Calculated properties

a-InGaO (In:Ga = 2:1), In atom (bonded to 6 O; 3.08 Å from the defect) at interstitial H (charge -1; as a hydroxyl; nearest metals In at 2.4 Å, In at 2.5 Å, In at 2.6 Å, Ga at 2.8 Å and In at 3.1 Å) | HSE06 on r²SCAN geometries (remark: such values missed their lab check, which had only other elements; a learned potential made the glass; the structure isn't a minimum in HSE06; it may ionize in a larger cell; metals trap two of the electrons, and in HSE06 such forms are almost never as stable as charge +1) | ¹¹⁵In quadrupolar coupling constant C_Q 248 MHz
HfO$_{2}$:(Gd,Nb) in the polar Pca2₁ phase, on 12.5% and 12.5% of cation sites respectively, cell and ions relaxed to zero stress, single Hf$_{24}$Gd$_{4}$Nb$_{4}$O$_{64}$ SQS cell, single-domain state, 1 along the long axis, 3 along P measured from the fluorite phase | DFT-LDA (remark: not checked against measurements) | C$_{44}$ 87 GPa | C$_{55}$ 90 GPa | C$_{66}$ 131 GPa
cyclo[CCHCHCHCHCH]/TiSi(210) (Si termination, b < c < a) | rev-vdW-DF2 | minimum adsorbate–surface C–Si distance 1.91 Å | minimum adsorbate–surface C–Ti distance 2.34 Å | longest C–C bond in the adsorbed species 1.43 Å
diamond cubic Si (Fd-3m), Pt on Si's site, net spin 1 μB at charge +1 and 0 μB at charge 0 | r2SCAN meta-GGA (remark: the spin is unsure; the carrier changes its orbital on the way; such barriers missed their lab check, and real ones can be far lower) | hole capture barrier from Marcus theory (initial charge state 0) 0.01 eV